Formula & Space group & Case & Method & Remark & Result \\
\hline
BaPbSn2O6 & P4/mmm & - & PBEsol+D3(BJ) & doubtful & harmonic average of the effective mass of holes over crystal directions 1.428 m₀ \\
AlAs$_{3}$GaIn & P3m1 & - & r2SCAN meta-GGA & - & harmonic average of the effective mass of holes over crystal directions 0.140 m₀ \\
As$_{6}$Ga$_{7}$P & R3 & - & r2SCAN+D3(BJ) & - & harmonic average of the effective mass of holes over crystal directions 0.145 m₀ \\
AlLuP$_{2}$ & P3m1 & - & DFT (PBEsol) & - & harmonic average of the effective mass of holes over crystal directions 1.476 m₀; modulus of rigidity (Hill average) 11.18 GPa; E$_{VRH}$ 31.81 GPa; C$_{11}$ 93.87 GPa; C$_{12}$ 49.96 GPa \\
CdS$_{6}$Zn$_{5}$ & P3m1 & at a pressure of 0.5 GPa & DFT (PBEsol) & - & harmonic average of the effective mass of holes over crystal directions 0.542 m₀ \\
Cs2InAlH6 & Fm-3m & - & r2SCAN meta-GGA & - & harmonic average of the effective mass of holes over crystal directions 0.262 m₀ \\
Ba$_{2}$O$_{6}$TiZr & P4/mmm & -1% [100] uniaxial strain & DFT (PBEsol) & doubtful & harmonic average of the effective mass of holes over crystal directions 1.247 m₀ \\
O$_{6}$PbSn$_{2}$Sr & Amm2 & uniaxial strain ∥ [010]: +3%, transverse dimensions constant & DFT (PBE) & doubtful & harmonic average of the effective mass of holes over crystal directions 1.880 m₀; E(ε) − E(0) 7.399 meV/atom \\
Ga$_{2}$InN$_{3}$ & P3m1 & - & DFT (PBEsol) & - & harmonic average of the effective mass of holes over crystal directions 0.290 m₀ \\
SnSi7C8 & P3m1 & +2.4% biaxial strain in the (0001) plane & r2SCAN+SOC & - & harmonic average of the effective mass of holes over crystal directions 0.775 m₀ \\
As$_{2}$Te$_{3}$ & - & isolated sheet, biaxial in-plane strain ε = +1.2% & GLLB-SC & - & harmonic average of the effective mass of holes over crystal directions 0.308 m₀ \\
PtS$_{2}$Se$_{2}$Zr & P2/m & - & rev-vdW-DF2 & - & harmonic average of the effective mass of holes over crystal directions 0.458 m₀ \\